First-principles data

At the rev-vdW-DF2//r2SCAN+rVV10 level, the reaction Ru(tmm)(CO)3 → Ru(tmm)(CO)2* + CO (Ru(tmm)(CO)3 = tricarbonyl(trimethylenemethane)ruthenium) at a full inhibitor layer of 1,3-dimethylimidazol-2-ylidene (bound by IMe + H* → C5H9N2*; 0.7 per nm²) on a-SiO2 with a surface OH coverage of 4.1 per nm² (in-plane cell area 1.45 nm²) (remark: not checked against measurements; from a constrained structure, not a true saddle; one patch of a glass that a learned potential made; the slab has a lower form) shows a ΔE‡ relative to the separated reactants of 1.04 eV, an activation barrier from the adsorbed state of 1.67 eV and a ΔE_TS, inhibited minus uninhibited surface, each at its best site of -0.05 eV.
According to r2SCAN+rVV10, the reaction Ru(tmm)(CO)3 → Ru(tmm)(CO)2* + CO* (Ru(tmm)(CO)3 = tricarbonyl(trimethylenemethane)ruthenium) at a full inhibitor layer of HCOOH (bound by HCOOH → CHO2* + ½ H2; 7.6 per nm²), less one molecule per cell, on bare Ru(0001) (1.57 nm² cell) (remark: not checked against measurements; the inhibitors move aside, over an unknown barrier; the top may be a constrained point on the way into the layer) has a ΔE‡ relative to the separated reactants of -0.12 eV and a ΔE_TS, inhibited minus uninhibited surface, each at its best site of 3.82 eV.
According to r2SCAN+rVV10, the reaction O-H* + MoCl5 → O-MoCl4* + HCl at a full inhibitor layer of butylsilane (bound by SiH3(nBu) + H* → SiC4H11* + H2; 2.7 per nm²), less one molecule per cell, on a-Al2O3 with a surface OH coverage of 7.2 per nm² (in-plane cell area 1.11 nm²) (remark: not checked against measurements; one patch of a glass that a learned potential made; the slab has a lower form) has a ΔE‡ relative to the separated reactants of -0.29 eV, an activation barrier from the adsorbed state of 0.98 eV, a ΔE_TS, inhibited minus uninhibited surface, each at its best site of 1.03 eV, a reaction energy before product desorption, relative to the separated reactants of -0.77 eV and an overall reaction energy, separated reactants to separated products of -0.58 eV.
According to optB88-vdW//r2SCAN+rVV10, the reaction N-H* + Ru(tmm)(CO)3 → N-Ru(CO)3(tmm·H)* (Ru(tmm)(CO)3 = tricarbonyl(trimethylenemethane)ruthenium) at a full inhibitor layer of pivalic acid (bound by tBuCOOH + NH2* → C5H9O2* + NH3; 3.4 per nm²), less one molecule per cell, on a-Si3N4 surface bearing 4.3 NH2 groups and 4.3 NH groups per nm² (in-plane cell area 1.16 nm²) (remark: not checked against measurements; from a constrained structure, not a true saddle; its edge-sharing tetrahedra may be unusually reactive; one patch of a glass that a learned potential made; the slab has a lower form) has a ΔE‡ relative to the separated reactants of 1.32 eV, an activation barrier from the adsorbed state of 2.29 eV and a ΔE_TS, inhibited minus uninhibited surface, each at its best site of 1.19 eV.
At the optB88-vdW//r2SCAN+rVV10 level, the reaction [C8H20NSi]* + Hf(NMe2)4 → NMe2* + [C8H20NSi]Hf(NMe2)3* (Hf(NMe2)4 = tetrakis(dimethylamido)hafnium) at a full inhibitor layer of butyl(dimethylamino)dimethylsilane (bound by SiMe2(nBu)(NMe2) → SiC8H20N* + ½ H2; 2.0 per nm²) on clean tungsten (110) surface (in-plane cell area 1.48 nm²) (remark: not checked against measurements; from a constrained structure, not a true saddle) shows a ΔE‡ relative to the separated reactants of 1.98 eV and an activation barrier from the adsorbed state of 3.18 eV.
According to optB88-vdW//r2SCAN+rVV10, the reaction MoCl5 → MoCl4* + Cl* at a full inhibitor layer of acetic acid (bound by AcOH → C2H3O2* + ½ H2; 6.7 per nm²), less one molecule per cell, on bare Cu(111) (1.48 nm² cell) (remark: not checked against measurements; the inhibitors move aside, over an unknown barrier; the top may be a constrained point on the way into the layer) has a ΔE‡ relative to the separated reactants of -1.14 eV and a ΔE_TS, inhibited minus uninhibited surface, each at its best site of 1.30 eV.